Calculated properties

With detailed balance with unit sticking on r²SCAN+rVV10//rev-vdW-DF2, we obtain for NiCp2 adsorbed on Al-terminated Ni2Al3(10-11) (remark: the same calculation in rev-vdW-DF2 missed its lab check on binding energies) a log10 of the desorption rate constant in s⁻¹ (200 °C) of 1.6, a log10 of the desorption rate constant in s⁻¹ (300 °C) of 4.5 and a log10 of the desorption rate constant in s⁻¹ (400 °C) of 6.5.

Calculations on CH₃I on the Al/Cu-terminated η2-CuAl(001) surface, with a the longest and b the shortest cell axis with detailed balance with unit sticking on optB88-vdW//rev-vdW-DF2 (remark: the same calculation in rev-vdW-DF2 missed its lab check on binding energies) yield a log10 of the desorption rate constant in s⁻¹ (200 °C) of 8.4, a log10 of the desorption rate constant in s⁻¹ (300 °C) of 9.5 and a log10 of the desorption rate constant in s⁻¹ (400 °C) of 10.2.